Simulation summary

PBE0@PBE gives the (0001) surface of alpha-quartz beryllium fluoride [P3121, No. 152] (film thickness 12.2 Å) a calculated energy band gap of 10.19 eV.